According to DFT (r2SCAN), La2RhPdAs2O2 (space group P-4m2) has an E_form of -2.1 eV/atom.
At the DFT (r2SCAN) level, PdPtZn (space group Pm) shows an average interband ε₂ between 800 and 2500 nm of 39.